Q: What does a collision-limit estimate on PBE0-D3(BJ) with Lindemann falloff give for the gas-phase reaction RuH2(PF3)4 → RuH(PF3)4 + H (remark: not checked against measurements)?
A: The log10 of the upper-bound first-order rate constant (s⁻¹) at 300 °C under 100 Pa of N2 is -10.9.

Q: What does a collision-limit estimate on ωB97M(2)//PBE0-D3(BJ) with Lindemann falloff give for the gas-phase reaction WOBr3 → WBr3 + O (remark: not checked against measurements)?
A: The log10 of the upper-bound first-order rate constant (s⁻¹) at 300 °C under 100 Pa of N2 is -46.8.

Task: estimate the a collision-limit estimate on r2SCAN-D4//PBE0-D3(BJ) with Lindemann falloff result for the gas-phase reaction RuCl4 → RuCl3 + Cl (remark: not checked against measurements; a ground state's spin is unsure; the products need a change of spin).
Answer: log10 of the upper-bound first-order rate constant (s⁻¹) at 300 °C under 100 Pa of N2 -7.9

Q: What does a collision-limit estimate on PBE0-D3(BJ) with Lindemann falloff give for the gas-phase reaction Al(iPr-amd)Cl2 → AlCl2 + iPr-amd (iPr-amd: N,N'-diisopropylacetamidinate) (remark: not checked against measurements)?
A: The log10 of the upper-bound first-order rate constant (s⁻¹) at 300 °C under 100 Pa of N2 is -26.2.

Task: estimate the a collision-limit estimate on ωB97M(2)//PBE0-D3(BJ) with Lindemann falloff result for the gas-phase reaction Rh(C2H4)2(acac) → Rh(C2H4)(acac) + C2H4 (acac: acetylacetonate) (remark: not checked against measurements).
Answer: log10 of the upper-bound first-order rate constant (s⁻¹) at 300 °C under 100 Pa of N2 2.2

Task: estimate the a collision-limit estimate on ωB97M(2)//PBE0-D3(BJ) with Lindemann falloff result for the gas-phase reaction CH3CH2OH → CH3CHOH + H (remark: not checked against measurements).
Answer: log10 of the upper-bound first-order rate constant (s⁻¹) at 300 °C under 100 Pa of N2 -18.8

Task: estimate the a collision-limit estimate on r2SCAN-D4//PBE0-D3(BJ) with Lindemann falloff result for the gas-phase reaction SiF3I → SiF3 + I (remark: not checked against measurements).
Answer: log10 of the upper-bound first-order rate constant (s⁻¹) at 300 °C under 100 Pa of N2 -13.6

Task: estimate the transition-state theory on ωB97M-V//PBE0-D3(BJ) with Lindemann falloff result for the gas-phase reaction Al(CH2CHCH2)(C2H5)2 → AlH(CH2CHCH2)(C2H5) + C2H4 (remark: this method missed its lab check on main-group rates; a bond opens before this saddle, over an unknown barrier).
Answer: log10 of the upper-bound first-order rate constant (s⁻¹) at 300 °C under 100 Pa of N2 0.4

Task: estimate the transition-state theory on CCSD(T)//PBE0-D3(BJ) with Lindemann falloff result for the gas-phase reaction Sc(MeCp)3 → Sc(cyclo[C(CH2)CHCHCHCH])(MeCp) + MeCpH (MeCpH: 1-methylcyclopentadiene) (remark: the same calculation in ωB97M-V missed its lab check on main-group rates; the saddle lies below the separated products; a bond opens before this saddle, over an unknown barrier).
Answer: log10 of the upper-bound first-order rate constant (s⁻¹) at 300 °C under 100 Pa of N2 -4.0

Q: What does a collision-limit estimate on CCSD(T)//PBE0-D3(BJ) with Lindemann falloff give for the gas-phase reaction WOBr2 → WBr2 + O (remark: not checked against measurements; a ground state's spin is unsure)?
A: The log10 of the upper-bound first-order rate constant (s⁻¹) at 300 °C under 100 Pa of N2 is -52.3.

Task: estimate the a collision-limit estimate on CCSD(T)//PBE0-D3(BJ) with Lindemann falloff result for the gas-phase reaction CH3NCO → CH3 + NCO (remark: not checked against measurements).
Answer: log10 of the upper-bound first-order rate constant (s⁻¹) at 300 °C under 100 Pa of N2 -17.2

Task: estimate the a collision-limit estimate on ωB97M(2)//PBE0-D3(BJ) with Lindemann falloff result for the gas-phase reaction Al(N(CH3)2)2Cl → Al(N(CH3)2)(CH3N)Cl + CH3 (remark: not checked against measurements).
Answer: log10 of the upper-bound first-order rate constant (s⁻¹) at 300 °C under 100 Pa of N2 -14.0

Task: estimate the a collision-limit estimate on r2SCAN-D4//PBE0-D3(BJ) with Lindemann falloff result for the gas-phase reaction PF3 → PF2 + F (remark: not checked against measurements).
Answer: log10 of the upper-bound first-order rate constant (s⁻¹) at 300 °C under 100 Pa of N2 -35.1

Q: What does a collision-limit estimate on ωB97M-V//PBE0-D3(BJ) with Lindemann falloff give for the gas-phase reaction CuO → Cu + O (remark: not checked against measurements)?
A: The log10 of the upper-bound first-order rate constant (s⁻¹) at 300 °C under 100 Pa of N2 is -18.7.

Q: What does a collision-limit estimate on PBE0-D3(BJ) with Lindemann falloff give for the gas-phase reaction Cu(hfac)(vtms) → Cu(vtms) + hfac (hfac: hexafluoroacetylacetonate, vtms: vinyltrimethylsilane, SiC5H12) (remark: not checked against measurements)?
A: The log10 of the upper-bound first-order rate constant (s⁻¹) at 300 °C under 100 Pa of N2 is -22.6.

Task: estimate the a collision-limit estimate on ωB97M(2)//PBE0-D3(BJ) with Lindemann falloff result for the gas-phase reaction Al(N(CH3)2)(C2H5)2 → Al(C2H5)2 + N(CH3)2 (remark: not checked against measurements).
Answer: log10 of the upper-bound first-order rate constant (s⁻¹) at 300 °C under 100 Pa of N2 -16.8

Q: What does a collision-limit estimate on ωB97M-V//PBE0-D3(BJ) with Lindemann falloff give for the gas-phase reaction Ni(acac)2 → Ni(CH3C(O)CHCO)(acac) + CH3 (acac: acetylacetonate) (remark: not checked against measurements; spin-contaminated; a ground state's spin is unsure)?
A: The log10 of the upper-bound first-order rate constant (s⁻¹) at 300 °C under 100 Pa of N2 is -9.8.

Q: What does a collision-limit estimate on ωB97M(2)//PBE0-D3(BJ) with Lindemann falloff give for the gas-phase reaction WO2Br2 → WOBr2 + O (remark: not checked against measurements; a ground state's spin is unsure)?
A: The log10 of the upper-bound first-order rate constant (s⁻¹) at 300 °C under 100 Pa of N2 is -44.9.

Q: What does transition-state theory on ωB97M(2)//PBE0-D3(BJ) with Lindemann falloff give for the gas-phase reaction Al(EtCp)Cl2 → Al(CH3)Cl2 + cyclo[C(CH2)CHCHCHCH] (remark: the same calculation in ωB97M-V missed its lab check on main-group rates; a bond opens before this saddle, over an unknown barrier)?
A: The log10 of the upper-bound first-order rate constant (s⁻¹) at 300 °C under 100 Pa of N2 is -6.9.

Task: estimate the a collision-limit estimate on ωB97M(2)//PBE0-D3(BJ) with Lindemann falloff result for the gas-phase reaction SiH3CH2CHCH2 → SiH3CHCHCH2 + H (remark: not checked against measurements).
Answer: log10 of the upper-bound first-order rate constant (s⁻¹) at 300 °C under 100 Pa of N2 -16.2

Q: What does a collision-limit estimate on ωB97M-V//PBE0-D3(BJ) with Lindemann falloff give for the gas-phase reaction Al(CH3CH(CH2)CH3)2(CH2CHCH2) → Al(CH3CH(CH2)CH3)2 + CH2CHCH2 (remark: not checked against measurements)?
A: The log10 of the upper-bound first-order rate constant (s⁻¹) at 300 °C under 100 Pa of N2 is -7.7.

Task: estimate the a collision-limit estimate on r2SCAN-D4//PBE0-D3(BJ) with Lindemann falloff result for the gas-phase reaction MoHCp(CO)3 → MoHCp(CO)2 + CO (remark: not checked against measurements; a ground state's spin is unsure).
Answer: log10 of the upper-bound first-order rate constant (s⁻¹) at 300 °C under 100 Pa of N2 -3.6

Q: What does transition-state theory on r2SCAN-D4//PBE0-D3(BJ) with Lindemann falloff give for the gas-phase reaction Pt(CH3)2(cod) → Pt(cyclo[CH2CH2CHCHCH2CHCHCH])(CH3) + CH4 (cod: 1,5-cyclooctadiene) (remark: the same calculation in ωB97M-V missed its lab check on main-group rates; a bond opens before this saddle, over an unknown barrier)?
A: The log10 of the upper-bound first-order rate constant (s⁻¹) at 300 °C under 100 Pa of N2 is -6.5.

Task: estimate the a collision-limit estimate on r2SCAN-D4//PBE0-D3(BJ) with Lindemann falloff result for the gas-phase reaction AlH2(hfac) → AlH2 + hfac (hfac: hexafluoroacetylacetonate) (remark: not checked against measurements).
Answer: log10 of the upper-bound first-order rate constant (s⁻¹) at 300 °C under 100 Pa of N2 -31.1